Simulation summary

r2SCAN predicts that AuAsO4 (C2/c, #15) has an oxygen 2p occupation number per atom of 4.9 and an occupied O 2p band center relative to the valence band maximum of -3.03 eV.
r2SCAN predicts that GaTaO4 (C2/m, #12) has a gallium 4s occupation number per atom of 0.5, an occupied Ga 4s band center relative to the valence band maximum of -5.62 eV, a gallium 4p occupation number per atom of 0.7, an occupied Ga 4p band center relative to the valence band maximum of -3.53 eV, a tantalum 5d occupation number per atom of 2.3 and an occupied Ta 5d band center relative to the valence band maximum of -3.62 eV.
r2SCAN gives ZrNi2B2 (I4/mmm) a zirconium 4d occupation number per atom of 3.0, an EF-referenced center of mass of the occupied Zr 4d partial DOS of -3.24 eV, a nickel 3d occupation number per atom of 8.7, an EF-referenced center of mass of the occupied Ni 3d partial DOS of -2.70 eV, a boron 2p occupation number per atom of 2.7 and an EF-referenced center of mass of the occupied B 2p partial DOS of -3.93 eV.
r2SCAN predicts that HfIr (Cmcm, #63) has a hafnium 5d occupation number per atom of 2.9, an EF-referenced center of mass of the occupied Hf 5d partial DOS of -3.25 eV, an iridium 5d occupation number per atom of 8.0 and an EF-referenced center of mass of the occupied Ir 5d partial DOS of -3.30 eV.
r2SCAN gives Hf4FeGa3 (Pmm2) a hafnium 5d occupation number per atom of 3.0, an EF-referenced center of mass of the occupied Hf 5d partial DOS of -1.84 eV, an iron 3d occupation number per atom of 6.8, an EF-referenced center of mass of the occupied Fe 3d partial DOS of -2.01 eV, a gallium 4s occupation number per atom of 1.0 and an EF-referenced center of mass of the occupied Ga 4s partial DOS of -6.97 eV.
r2SCAN predicts that La2Pd4Sn3Bi (P-4m2, #115) has a tin 5s occupation number per atom of 1.4, an EF-referenced center of mass of the occupied Sn 5s partial DOS of -7.61 eV, a tin 5p occupation number per atom of 2.8, an EF-referenced center of mass of the occupied Sn 5p partial DOS of -2.76 eV, a bismuth 6s occupation number per atom of 1.7 and an EF-referenced center of mass of the occupied Bi 6s partial DOS of -11.37 eV.
r2SCAN+rVV10 gives C16H11NOS2 (P-1) a carbon 2p occupation number per atom of 2.8, an occupied C 2p band center relative to the valence band maximum of -4.53 eV, a hydrogen 1s occupation number per atom of 0.7, an occupied H 1s band center relative to the valence band maximum of -5.55 eV, an oxygen 2p occupation number per atom of 4.5 and an occupied O 2p band center relative to the valence band maximum of -3.68 eV.
r2SCAN gives La3Co2Ga9 (Immm, #71) a gallium 4s occupation number per atom of 1.0, an EF-referenced center of mass of the occupied Ga 4s partial DOS of -6.65 eV, a gallium 4p occupation number per atom of 2.1 and an EF-referenced center of mass of the occupied Ga 4p partial DOS of -3.14 eV.